| Formula | Space group | Case | Functional | Result |
|---|---|---|---|---|
| PdSe6Br2 | P-1 | - | r2SCAN+rVV10 | rms atomic displacement of palladium per Cartesian direction at 0 K 0.043 angstrom; rms atomic displacement of selenium per Cartesian direction at 0 K 0.049 angstrom; rms atomic displacement of bromine per Cartesian direction at 0 K 0.054 angstrom |
| La3ZnAlS7 | P63 | - | r2SCAN meta-GGA | 11 component of the elastic stiffness tensor in Voigt notation 112 GPa; 12 component of the elastic stiffness tensor in Voigt notation 34.8 GPa; 13 component of the elastic stiffness tensor in Voigt notation 47.7 GPa; 33 component of the elastic stiffness tensor in Voigt notation 63.1 GPa; 44 component of the elastic stiffness tensor in Voigt notation 32.8 GPa |
| NaMgAs | P4/nmm | 300 K | r2SCAN meta-GGA | lattice thermal conductivity κL in the a direction 2.8 W m⁻¹ K⁻¹; lattice thermal conductivity along the b axis 2.8 W m⁻¹ K⁻¹; κL,c 1.5 W m⁻¹ K⁻¹ |
| Pb3SnTe4 | P4/mmm | Te 3d5/2 XPS peak | HSE06 hybrid DFT | binding energy below the valence band edge 569.29 eV |
| PbZr3O8 | I-42m | - | r2SCAN meta-GGA | highest longitudinal piezoelectric constant e 2.79 C/m2; magnitude of the hydrostatic piezoelectric coefficient dh 0.0 pC/N; effective g33 along the optimum direction 98.9 mV m/N; maximum piezoelectric coupling k² for the thickness mode 6.1 % |
| arsenic dioxide | P-1 | 300 K | r2SCAN+rVV10 | lattice thermal conductivity along the a axis within a single 100 nm grain 4.8 W m⁻¹ K⁻¹; b-axis κph within one 100 nm crystallite 2.0 W m⁻¹ K⁻¹; κL along c in a single 100 nm grain 6.1 W m⁻¹ K⁻¹ |
| wurtzite-derived cadmium germanium nitride | - | 300 K | r2SCAN meta-GGA | lattice thermal conductivity κL in the a direction 24 W m⁻¹ K⁻¹; lattice thermal conductivity along the b axis 28 W m⁻¹ K⁻¹; κL,c 27 W m⁻¹ K⁻¹ |
| Na4CdP2 | R-3m | - | r2SCAN+rVV10 | pressure coefficient of the highest-frequency mode 10.0 cm-1/GPa; −d ln ω_max/d ln V 0.75; minimum of −∂ln ωi/∂ln V over modes with ωi ≥ 50 cm-1 -0.5; B0 26 GPa |
| Ni4TiGeO8 | F-43m | - | r2SCAN+U and HSE06 | 11 component of the elastic stiffness tensor in Voigt notation 297 GPa; 12 component of the elastic stiffness tensor in Voigt notation 154 GPa; 44 component of the elastic stiffness tensor in Voigt notation 87.2 GPa |
| Ba4InSbO8 | Cmmm | 600 K | r2SCAN meta-GGA | frequency below which phonons contribute 50% of κL in 100 nm grains 58 cm-1; frequency below which phonons contribute 90% of κL in 100 nm grains 346 cm-1 |
| zirconium nickel tin half-Heusler | - | - | r2SCAN meta-GGA | highest thickness-shear piezoelectric coupling K² 0.0 %; highest transverse thin-film piezoelectric coefficient e31,f 0.10 C/m2; highest figure of merit for piezoelectric energy harvesting 0.05 GPa |
| thiospinel Ni2CoS4 | - | - | r2SCAN meta-GGA | pressure coefficient of the highest-frequency mode 7.0 cm-1/GPa; −d ln ω_max/d ln V 1.61; minimum of −∂ln ωi/∂ln V over modes with ωi ≥ 50 cm-1 0.5; B0 87 GPa |